First-principles data

crystal  space group  system  method  remark  result
the gas-phase ligand exchange Al(CH3)2Cl + BCl3 → Al(CH3)Cl2 + BCl2CH3  -  -  transition-state theory with Eckart tunneling on r²SCAN-D4//ωB97X-D3(BJ)  not checked against measurements  log₁₀[k∞(100 °C)/(cm³ molec⁻¹ s⁻¹)] -16.4; log₁₀[k∞(200 °C)/(cm³ molec⁻¹ s⁻¹)] -16.1; log₁₀[k∞(300 °C)/(cm³ molec⁻¹ s⁻¹)] -15.9; log₁₀[k∞(400 °C)/(cm³ molec⁻¹ s⁻¹)] -15.7
orthorhombic (Pca2_1) ZrO₂(001) ferroelectric capacitor with W(110) electrodes at zero bias  -  8 cation planes thick, bcc W strained to fit the film, abrupt single-domain model, polarization counted from cubic fluorite, with 1/2 H added for each outermost cation at its top interface, at the top electrode  PBEsol on r²SCAN+rVV10 geometries  the same calculation in r2SCAN+rVV10 missed its lab check; includes any change in the interface's bonding  ΔΦB for electrons (P away from electrode − P toward electrode) -0.17 eV
wurtzite AlN  P63mc  C on N's site next to Zn on Al's site, charge 0  r²SCAN  such values missed their lab check; the ground state's spin is unsure  N 1s core-electron binding energy shift ΔCEBE referenced to defect-free bulk (initial-state model, mean of 3 atoms at a distance of 2.5 Å from the defect centre) 0.09 eV; N 1s core-electron binding energy shift ΔCEBE referenced to defect-free bulk (initial-state model, mean of 3 atoms at a distance of 3.9 Å from the defect centre) 0.24 eV; initial-state N 1s core-level binding energy shift relative to the pristine crystal for an atom 4.0 Å from the defect center 0.16 eV
zinc monoxide (ZnO)  -  rhenium-for-zinc substitution, charge +2, spin 3/2, about Cs symmetry, nucleus: O with 3 Zn at 2.03 to 2.07 Å and 1 Re at 2.04 Å, 2.04 Å from the atom with the most spin  r²SCAN on HSE06 geometries  in a test radical the isotropic part was over 25% off the all-electron value  isotropic hyperfine parameter a for ¹⁷O -7.30 MHz; anisotropic part b of the ¹⁷O hyperfine interaction (A∥ = a_iso + 2b) 3.10 MHz
rutile tin(IV) oxide  P4₂/mnm  platinum-for-tin substitution, spin state with total moment 1 μB for defect charge +1 and 0 μB for defect charge 0  HSE06  such energies were too low in their lab check  vertical photoluminescence energy for electron capture at charge +1 1.31 eV; vertical defect-to-conduction-band transition energy, initial charge 0 2.72 eV; classical (Franck-Condon) emission energy for radiative hole capture at charge 0 0.14 eV; vertical hole photoionization energy of the defect in charge state +1 1.55 eV
a free-standing (11-20) film of 8 cation layers cut from hexagonal (P-3m1) La2O3  -  indexed on a 3.9 × 3.9 × 6.1 Å cell, with 2 HF taken up on each face per 41 Å² cell  r²SCAN+rVV10  not checked against measurements; sensitive to the arrangement of H  absolute vacuum-level difference between the two surfaces 0.01 eV; shift in bulk-based ionization potential from the bare-slab value (averaged over both surfaces) 0.80 eV
reaction Zr(CH3CH(CH2)CH3)F3* → Zr(CH3C(CH2)CH3)F3* + H* on Al-terminated D023-ZrAl3(110)  -  -  rev-vdW-DF2  the barrier may be too low, as DFT didn't follow the whole path  breaking C-H bond distance at the TS 1.50 Å; magnitude of the TS imaginary frequency with the slab atoms held fixed 551 cm^-1; net Bader charge of the adsorbate at the transition state -1.39 e; E_ZPE(TS) − E_ZPE(IS) -0.14 eV
short-circuited Mo(110)/wurtzite Al₀.₆₇Sc₀.₃₃N(0001)/Mo(110) capacitor  -  8 cation planes thick, ordered alloy with zigzag chains of the rarer cation, bcc Mo strained to fit the film, single domain, with In in place of all the outermost cations at its top interface, at the bottom electrode  r²SCAN+rVV10  this method missed its lab check; an interface reacted; includes any change in the interface's bonding  ΔΦB for electrons (P away from electrode − P toward electrode) -0.49 eV; λ_eff -0.020 Å
gaseous Ti(CH2tBu)Cl3⁻  -  doublet, anion of: trichloro(neopentyl)titanium  ωB97X-D3(BJ)  -  q_Hirshfeld(Ti) 0.29 e; Hirshfeld charge on the neopentyl ligand -0.32 e; minimum Hirshfeld charge on a single Cl atom -0.34 e; most positive stockholder (Hirshfeld) charge of any Cl atom -0.30 e; Hirshfeld spin density on Ti 0.91; Hirshfeld spin population on the neopentyl ligand 0.02
amorphous gallium zinc oxide with an atomic Ga:Zn ratio of 5:1  -  O atom (bonded to 2 Ga and 1 Zn; 2.38 Å from the defect) at an O vacancy holding one H (charge -1; as H on metal; the missing O was bonded to 2 Ga and 2 Zn; nearest metals Zn at 1.6 Å, Ga at 1.8 Å, Ga at 2.1 Å, Zn at 2.2 Å and Ga at 3.2 Å)  r²SCAN  such values missed their lab check; a learned potential made the glass; metals trap two of the electrons  oxygen-17 quadrupolar coupling C_Q 5.68 MHz; electric field gradient asymmetry parameter 0.43
Ge(100)-(2×1), with one OH and one H on each dimer, and every OH on the same side of the row  -  Ta atom (in C8H24N4Ta; bonded to 4 N, and to O of the surface) of the adsorbed product of the step O-H* + Ta(NMe2)5 → O-Ta(NMe2)4* + HNMe2, coverage 0.78 per nm²  r²SCAN on r²SCAN+rVV10 geometries  the product may have lower forms  atoms-in-molecules (AIM) charge on Ta in the ground state 2.61 e; final-state Bader charge of Ta, including the core-hole charge 2.33 e; number of electrons gained by the adsorbate on core-hole formation from Bader analysis, which overestimates the charge transfer 0.27
dissociation of adsorbed SiCl₄ into adsorbed SiCl₃ and Cl on Co/Si-terminated CoSi(100) at a preadsorbed Si coverage of 13.7 nm⁻²  -  in-plane cell area 1.17 nm²  RPBE//rev-vdW-DF2  the saddle is mainly another motion than the bond's breaking; the reactant is unbound in this method, so this means little  reaction barrier measured from the adsorbed reactant 0.92 eV